First-principles data

compound & space group & case & functional & remark & result \\
\hline
SiH$_{2}$F* → SiH$_{2}$* + F* on Ir(211) & - & - & r2SCAN+rVV10//rev-vdW-DF2 & not checked against measurements; a pose with a barely broken bond is lower & surface reaction energy ΔE, each adsorbate in its own cell 0.19 eV \\
hydroxylated wurtzite ZnO(0001), with 5.6 bridging OH per nm² & - & reaction O-H* + HfCl4 → O-HfCl3* + HCl, 1.08 nm² cell & rev-vdW-DF2//r2SCAN+rVV10 & not checked against measurements; other bonds change too; the polar slab has an unscreened field & reaction energy from the separated reactants to the adsorbed products -2.63 eV; E(separated products) − E(separated reactants) -1.91 eV; by-product desorption energy 0.72 eV \\
titanium mononitride & Fm$\bar{3}$m & neutral vacancy on the Ti sublattice, chemical potentials bounded by the elemental phases or spontaneous vacancy formation, competing compounds not considered & PBEsol on r2SCAN geometries & not checked against measurements & formation energy under Ti-rich conditions 2.54 eV; formation energy under N-rich conditions 0.00 eV \\
the gas-phase dissociative ionization e⁻ + TeOF → TeF + O⁺ + 2 e⁻ & - & - & r2SCAN-D4//ωB97X-D3(BJ) & not checked against measurements & thermochemical threshold E$_{th}$(0 K) 17.84 eV \\
glassy InGaZnO$_{4}$ & - & O atom (bonded to 3 In at 2.08 to 2.14 Å), pristine structure from quench run 2 & r2SCAN & such values missed their lab check; a learned potential made the glass & ¹⁷O C_Q 4.91 MHz; quadrupolar asymmetry parameter η$_{Q}$ 0.47 \\
gas-phase reaction TiCl3(O2CH) → TiCl3 + O2CH & - & - & ωB97M-V//PBE0-D3(BJ) & not checked against measurements & bond dissociation enthalpy, ΔH_298 366.8 kJ mol⁻¹; Δ$_{r}$G (298 K, 1 bar) 314 kJ mol⁻¹; Δ$_{r}$G (500 K, 1 bar) 278 kJ mol⁻¹; Δ$_{r}$G (700 K, 1 bar) 242 kJ mol⁻¹ \\
Sr and Si co-doped wurtzite GaN (8.33% and 8.33% of cation sites, respectively) & - & cell and ions relaxed to zero stress, single Ga$_{40}$Sr$_{4}$Si$_{4}$N$_{48}$ SQS cell & r2SCAN & the same calculation in r2SCAN+rVV10 missed its lab check & electronic dielectric constant in the basal plane 5.50; ε$_{∞}$ parallel to c 5.67 \\
(2×1)-reconstructed Si(100) with each dimer capped by one OH and one H (OH groups all on the same side of the row) & - & reaction Si-H* + Ru(EtCp)2 → Si-Ru(EtCp)* + EtCpH (Ru(EtCp)2 = bis(ethylcyclopentadienyl)ruthenium) at a full inhibitor layer of (dimethylamino)trimethylsilane (bound by SiMe3(NMe2) + H* → SiC3H9* + C2H7N; 3.4 per nm²), supercell area 1.18 nm², p$_{gas}$ = 10 Pa & transition-state theory on ωB97M-V//r2SCAN+rVV10 & not checked against measurements; crowded by its periodic images; from a constrained structure, not a true saddle; with estimated vibrations & lg(k/s⁻¹) for the reaction starting from the adsorbed state, 250 °C -64.7 \\
rhombohedral HfO$_{2}$ (111) slab model (space group R3, No. 146, 5 cation layers, no substrate) & - & indexed on a 5.1 × 5.1 × 5.1 Å cell, with 1 × (OH⁻ added on the positive face and H⁺ added on the negative face) per 44 Å² cell, faces named by its polarization as cut & r2SCAN+rVV10 & not checked against measurements; the film left that phase as it relaxed, and what it became depends on the search & mean M–(μ_2-O) bond distance on the face with positive bound charge 2.01 Å; average net atomic charge (Bader) of oxygen with 2 cation neighbors at the polarization's positive face -1.28 e; mean M–(μ_3-O) bond distance on the face with positive bound charge 2.15 Å; average net atomic charge (Bader) of oxygen with 3 cation neighbors at the polarization's positive face -1.32 e; mean M–(μ_4-O) bond distance on the face with positive bound charge 2.17 Å; average net atomic charge (Bader) of oxygen with 4 cation neighbors at the polarization's positive face -1.34 e \\
reactant complex of the gas-phase ligand exchange Si(CH3)3(N(CH3)2) + Zn(C2H5)2 → Si(CH2CH3)(CH3)3 + Zn(N(CH3)2)(C2H5) & - & S = 0 & r2SCAN-D4//ωB97X-D3(BJ) & not checked against measurements & ΔH(298 K) relative to separated reactants -38.9 kJ mol⁻¹ \\
isolated neutral P–Ba atom pair & - & lowest electronic state found, relative to the separated-atom limit & scalar-relativistic Hartree-Fock & not checked against measurements & potential energy of interaction with the atoms 0.6 Å apart 895.0 eV; potential energy of interaction with the atoms 0.7 Å apart 543.8 eV; potential energy of interaction with the atoms 0.8 Å apart 349.5 eV; potential energy of interaction with the atoms 0.9 Å apart 238.4 eV; potential energy of interaction with the atoms 1 Å apart 167.5 eV; potential energy of interaction with the atoms 1.1 Å apart 117.1 eV \\
an O vacancy with added NH near the interface of amorphous SiO2 on amorphous InGaZnO4 & - & 3.3 Å into the amorphous InGaZnO4 from interface 1 & HISS & one site in one model; includes a wider rearrangement of the stack; a lower structure may be missing; the passivant doesn't stay bonded at the defect; an unsure charge correction; not checked against measurements & ΔE$_{pass}$ vs. gas-phase N$_{2}$ and H$_{2}$ molecules, negative if exothermic, E$_{F}$ at the mid-gap of a-InGaZnO$_{4}$ 1.24 eV; passivation energy, NH$_{3}$ in and H$_{2}$ out, exothermic < 0, Fermi level at amorphous InGaZnO$_{4}$ mid-gap 2.47 eV \\
Ta & Im-3m & free-standing 0.7 nm thick (110) film, 3 atomic layers, with 6.5 O atoms/nm² adsorbed in an ordered layer on the top face & PBEsol on rescaled r2SCAN geometries & this method missed its lab check on elements' work functions & work function Φ averaged over both faces 4.84 eV \\
Mo in place of one Rh atom in the top plane of the Rh(111) surface & - & - & rev-vdW-DF2 & - & height of the molybdenum atom over the uppermost atoms of the pristine surface -0.06 Å; distance of Mo from the ideal lattice position 0.06 Å; closest molybdenum–rhodium contact distance 2.58 Å; q$_{Bader}$(Mo) 0.90 e; largest shift in a host atom's position 0.04 Å \\
an O vacancy in a stack of amorphous HfO2 and amorphous SiO2 between TiN(001) electrodes with 1.7 more O per nm² & - & 2.1 Å from the electrode's outer plane at interface 1 (with the amorphous HfO2), at a site bonded to 2 Hf + 1 Ti, 8.6×10¹³ per cm² & LAK & one site in one model; the defect moves or rebonds away from this site; not checked against measurements & E^f at E$_{F}$ of the metal electrode, vs. O$_{2}$ molecules 6.24 eV; O scavenging energy, site to electrode interstitial (negative if favorable) 7.97 eV; reaction energy for O scavenging from this site by an existing N vacancy in the electrode (negative = exothermic) 1.75 eV; O transfer energy from this site to the nearer interface (negative = favourable) 1.23 eV \\
cobalt monosilicide & P2$_{1}$3 & unsupported 1.31-nm-thick nanosheet with (100) faces, made, 24 atomic layers thick, both Co/Si surface layers 0.87 Å above the subsurface Co/Si layer as cut & r2SCAN & magnetic here, unlike the bulk, perhaps spuriously; functionals differ widely on its moments & maximum magnetic moment per atomic site 0.86 μ_B; lowest site magnetic moment (largest moment taken as positive) -0.86 μ_B; net magnetic moment per 24-atom cell (sum of atomic moments) 0.00 μ_B \\
HfO$_{2}$ in the polar orthorhombic (Pca2₁) phase with anion-site N (6.25%) and compensating vacancies on 3.12% of the O sites & - & mechanically free Hf$_{32}$O$_{58}$N$_{4}$ cell, single-domain switching by way of Pbcm, oxygen traversing the cation layers & HSE06 on r2SCAN+rVV10 geometries & not checked against measurements & polarization switching barrier 219.3 meV per formula unit \\
reaction MoF5(g) + 5/8 Si2Cl6(g) + 15/8 H2(g) → Mo(s) + 5/4 SiF4(g) + 15/4 HCl(g) & - & - & RPBE//rev-vdW-DF2 & this method missed its lab check, putting depositions too far uphill & reaction energy (electronic) -2.61 eV; ΔG at 200 °C with each gas at 1 bar -3.39 eV; ΔG at 300 °C with each gas at 1 bar -3.56 eV; ΔG at 400 °C with each gas at 1 bar -3.72 eV \\
indium(III) phosphide & - & Ga replacing P, μ$_{tot}$(q = +2) = 2 μB, μ$_{tot}$(q = +1) = 3 μB & DD-r2SCAN & one charge is never the lowest (negative U); the same atoms are lower as another defect; the spin is unsure; from an extrapolated curve; such values missed their lab check & relaxation energy in charge state +2, from the equilibrium geometry of charge state +1 0.21 eV; Huang–Rhys S of the final charge state +2 after a vertical transition at the geometry of charge state +1 23 \\
4H-SiC(0001), with one OH on each top Si atom & - & reaction O-H* + SiMe3(NMe2) → O-SiMe3* + HNMe2 (SiMe3(NMe2) = (dimethylamino)trimethylsilane), 0.98 nm² cell, gas at 10 Pa & transition-state theory on ωB97M-V//r2SCAN+rVV10 & not checked against measurements; on the hexagonally stacked one of this polytype's two terraces & log10 of the desorption rate constant of the gaseous product in s⁻¹ at 250 °C 13.0 \\
CaCu$_{2}$Ge$_{2}$ & I4/mmm & - & r2SCAN + Boltzmann transport & this method missed its lab check & ρ$_{ph}$ along the a axis at 373 K 15.3 uOhm cm; ρ$_{ph}$ along the c axis at 373 K 9.24 uOhm cm; orientationally averaged phonon-limited resistivity at 373 K 12.6 uOhm cm \\
SiGe:C (F-43m, N_C = 3.7×10²⁰ cm⁻³, 1.56% of Ge sites) & - & non-SOC calculation, ordered alloy host at its undoped r2SCAN lattice constants, periodic neutral impurity array & TASK on r2SCAN geometries & not checked against measurements & electron–dopant scattering potential (rms matrix element × cell volume) for states 0.57 Å⁻¹ apart and 0.04 eV from the band edge 84 eV Å³ \\
the reaction Mo(NH2)Br* → Mo(NH2)* + Br* on Mo/N-terminated β-Mo2N(001) & - & - & harmonic transition-state theory on RPBE//rev-vdW-DF2 & the program warned about an electronic state & log10(k$_{1}$/s⁻¹), forward step, T = 200 °C 5.7; log10(k$_{1}$/s⁻¹), forward step, T = 300 °C 6.9; log10(k$_{1}$/s⁻¹), forward step, T = 400 °C 7.8 \\
amorphous 1:4:1 indium-gallium-zinc oxide & - & Ga atom (bonded to 5 O at 1.83 to 2.15 Å), pristine structure from quench run 2 & HSE06 on r2SCAN geometries & such values missed their lab check; a learned potential made the glass & ⁷¹Ga quadrupole coupling constant (C_Q) 19.4 MHz \\
low-k organosilicate glass (SiCOH) with a 1:3 CH3:Si ratio (Si$_{30}$C$_{10}$O$_{55}$H$_{30}$ supercell) & - & reaction Si-CH3 + NH3 → Si-NH2 + CH4 of one molecule with one Si-CH3 bond, for one 1.83 Å Si–C bond selected for low product energy, attacked Si coordinated by 3 O and 1 C, leaving C by 3 H and 1 Si, at 109°, 112° and 113° to the breaking bond & r2SCAN+rVV10 & this method missed its lab check on reaction energies; the glass is a bond-switching model & overall reaction energy from the separated molecule and glass to the reacted glass and gaseous by-product (negative if exothermic) -0.86 eV \\
amorphous SiO2 with 4.1 OH per nm² & - & etch step (*O)2SiF2 + H2O(g) → (*O)SiF2(OH) + *OH (H2O breaking the Si-O back bond; once the site has reacted with 1 HF), at a site where one Si atom starts bonded to F at 1.57, F at 1.57, O at 1.61, O at 1.61 Å, 1.45 nm² cell & ωB97M-V//r2SCAN+rVV10 with a CCSD(T) cluster correction & not checked against measurements; one patch of a glass that a learned potential made; one site of one small amorphous model; the surface is metastable, as it has a lower form & energy of adsorption before the reaction step (negative if bound) -0.73 eV; product energy with respect to the separated reactants -0.32 eV \\
indium zinc oxide (amorphous, 2 In per 1 Zn) & - & Zn atom (bonded to 4 O; 3.89 Å from the defect) at interstitial H (charge +1; as a hydroxyl; nearest metals Zn at 2.7 Å, In at 2.7 Å, In at 2.9 Å, Zn at 3.0 Å and In at 3.2 Å) & r2SCAN & not checked against measurements; a learned potential made the glass; without the cell's charged background, about 0.2 eV higher per unit of positive charge; with the core hole its sign may differ & Zn 1s BE shift (initial state only) vs. mean Zn BE of the defect-free film -0.28 eV; initial-state chemical shift of the Zn 1s XPS binding energy from the same atom's defect-free value -0.01 eV \\
gas-phase reaction Si(OMe)4 + H2S → Si(OMe)3(SH) + MeOH & - & - & ωB97M(2)//PBE0-D3(BJ) & not checked against measurements & enthalpy change of the reaction at 298 K 56.5 kJ mol⁻¹ \\
polar orthorhombic (Pca21) HfO2 with Mn on 6.25% of the cation sites and compensating vacancies on 3.12% of the O sites & - & stress-free, one quasi-random Hf30Mn2O62 cell, single domain, axis 1 the long one and 3 along the polarization as counted from fluorite & r2SCAN+rVV10 & not checked against measurements & piezoelectric constant e$_{33}$ -1.16 C/m²; piezoelectric constant e$_{31}$ -1.32 C/m²; piezoelectric constant e$_{32}$ -1.38 C/m²; piezoelectric constant e$_{15}$ -0.19 C/m²; piezoelectric constant e$_{24}$ 0.53 C/m² \\
reaction NiO(dmap)* → NiO* + dmap* on Ni(111) & - & dmap: 1-dimethylamino-2-propoxide & rev-vdW-DF2 & this method missed its lab check; the saddle has no imaginary mode on a rigid slab; DFT didn't follow the whole path & E$_{TS}$ − E$_{IS}$, with the adsorbed reactant as initial state 1.17 eV \\
amorphous 5:1:6 indium-gallium-zinc oxide & - & In atom (neighbours O at 2.09, 2.24, 2.26, 2.31 and 2.36 Å; nearest metal In at 3.26 Å; 2.0 Å from the defect) with the most spin in its sphere at an O vacancy (charge +1; the missing O was bonded to 2 In and 2 Zn; nearest metals In at 2.0 Å, Zn at 2.0 Å, In at 2.5 Å, Zn at 2.7 Å and Zn at 3.1 Å) & HSE06 on r2SCAN geometries & a learned potential made the glass; it may ionize in a larger cell; this form is never the stable one in HSE06 & s-orbital spin population in the atom's PAW sphere 0.116 electrons; spin-up minus spin-down p occupancy of the atom's PAW sphere 0.045 electrons; local d spin magnetization in the PAW sphere 0.004 electrons \\
bare W(110) & - & reaction Ru(tmm)(CO)3 → C7H5O3Ru* + H* (by C-H scission; Ru(tmm)(CO)3 = tricarbonyl(trimethylenemethane)ruthenium) at a full inhibitor layer of acetic acid (bound by AcOH → C2H3O2* + ½ H2; 7.4 per nm²), less one molecule per cell,, 1.48 nm² cell, gas at 10 Pa & transition-state theory on rev-vdW-DF2//r2SCAN+rVV10 & not checked against measurements; a lower path may exist; with estimated vibrations & lg(k/s⁻¹) for the reaction starting from the adsorbed state, 250 °C -17.6 \\